HSE06+D3(BJ) run on InGa7Se6S2 (P3m1), at 1 GPa finished: calculated band gap = 1.8 eV
PBEsol+U+SOC run on FrAgCu2Se2 (C2/m) finished: calculated band gap = 1.8 eV
HSE06 hybrid DFT run on half-Heusler HfIrBi (F-43m) finished: calculated band gap = 0.2 eV
RS-DDH run on AlGaSb2O8 (P2) finished: calculated band gap = 4.5 eV